Computed values

| Crystal | Space group | System | Method | Remark | Result |
|---|---|---|---|---|---|
| SnBiSbTe4 | R3m | sheet, 1 layer | WC | doubtful | electron affinity 4.30 eV |
| Ge4TeSe3 | R3m | - | DFT-LDA | - | elastic constant C44 41.68 GPa; highest zone-centre vibration of the computed cell 153.5 cm⁻¹; energy of mixing from GeTe and GeSe in the R3m structure 24.18 meV/atom; Poisson's ratio (Hill average) 0.228; longitudinal speed of sound in a polycrystal 3.959 km/s; transverse speed of sound in a polycrystal 2.352 km/s |
| GaNbO4(001) surface | C2/m, monoclinic | 6.3-Å-thick slab | GGA-PBEsol | - | electron affinity 3.15 eV |
| TaNbO5(010) surface | Cm, monoclinic | 5.8-Å-thick slab | GGA-PBE | - | computed band gap 2.42 eV |
| PtCuAl4(110) surface | Cmme, orthorhombic | 8.9-Å-thick slab | GGA-PBEsol | - | work function 4.53 eV |
| ordered W0.5Mo0.5PAs | Cm, monoclinic | - | DFT-LDA | doubtful: it includes the strain energy of another functional's geometry | formation energy -0.35 eV per atom |
| ordered W0.5Mo0.5SeTe | P-6m2, hexagonal | neutral Se-on-W antisite, supercell of 24 atoms | r²SCANh | - | computed gap between filled and empty levels 0.610 eV |
| YCu | Pm-3m | - | GGA-PBE | - | density of states within about 0.4 eV of the Fermi level 0.702 states/eV per atom |
| ordered PbMo0.5W0.5O4 | I-4, tetragonal | - | BLYP | - | formation energy -2.06 eV per atom |
| H2MnO2 | - | neutral O monovacancy in a sheet, 35 atoms per supercell, pure elements as reference | GGA-PBEsol | not the ground state | formation energy 3.46 eV |
| ordered In0.8Ga0.2P | Cm, monoclinic | neutral In-on-P antisite (site 1 of 5), supercell of 30 atoms | PBE+D3(BJ) | doubtful | net spin moment of the cell 0.107 μB; largest spin moment on one atom 0.023 μB |
| ordered Cd0.5Zn0.5Te0.5Se0.5 | Pmm2, orthorhombic | - | Stillinger-Weber (force field) | - | volume 28.0 Å³ per atom |